HSE06, without spin-orbit coupling gives BeZn2P2 (space group P42/nmc) (light: sun, lifetime: 1, gap: HSE06, bands: semilocal) a theoretical band-gap energy (E_g) in the PV cell of 1.52 eV.